- Ca₄AuSn₃ (Pmm2, #25): r²SCAN reflectance (450 nm) 38 %, reflectance (550 nm) 45 %, reflectance (633 nm) 45 %, reflectance (650 nm) 45 %
- V₃W₄Cr (P4/mmm, #123): r²SCAN reflectance (450 nm) 55 %, reflectance (550 nm) 57 %, reflectance (633 nm) 57 %, reflectance (650 nm) 57 %
- Cu₃ScTe₄ (P4̄3m, #215): r²SCAN+rVV10 reflectance (450 nm) 33 %, reflectance (550 nm) 20 %, reflectance (633 nm) 13 %, reflectance (650 nm) 12 %
- SrLaPd₂P₂ (P3̄m1, #164): r²SCAN reflectance (450 nm) 31 %, reflectance (550 nm) 36 %, reflectance (633 nm) 37 %, reflectance (650 nm) 38 %
- Ca₂Ni₃GaSi₄ (P4̄m2, #115): r²SCAN reflectance (450 nm) 42 %, reflectance (550 nm) 44 %, reflectance (633 nm) 47 %, reflectance (650 nm) 49 %
- Sc₂Co₂Sn (Cmmm, #65): r²SCAN reflectance (450 nm) 50 %, reflectance (550 nm) 52 %, reflectance (633 nm) 52 %, reflectance (650 nm) 52 %
- CaPtCuGa2 (P4/nmm): r²SCAN reflectance (450 nm) 67 %, reflectance (550 nm) 63 %, reflectance (633 nm) 70 %, reflectance (650 nm) 71 %
- Rh₃Zn₂Ga (P3̄m1, #164): r²SCAN reflectance (450 nm) 50 %, reflectance (550 nm) 49 %, reflectance (633 nm) 48 %, reflectance (650 nm) 49 %
- Zr6IrSe2 (P-62m): r²SCAN reflectance (450 nm) 58 %, reflectance (550 nm) 59 %, reflectance (633 nm) 60 %, reflectance (650 nm) 61 %
- La₃Ni₃Al (Cmcm, #63): r²SCAN reflectance (450 nm) 58 %, reflectance (550 nm) 58 %, reflectance (633 nm) 60 %, reflectance (650 nm) 60 %
- Ca₃Ag₂Sn₃ (Cmcm, #63): r²SCAN reflectance (450 nm) 52 %, reflectance (550 nm) 54 %, reflectance (633 nm) 50 %, reflectance (650 nm) 50 %
- Ag₈GaAl₂ (C2/m, #12): r²SCAN reflectance (450 nm) 65 %, reflectance (550 nm) 68 %, reflectance (633 nm) 75 %, reflectance (650 nm) 76 %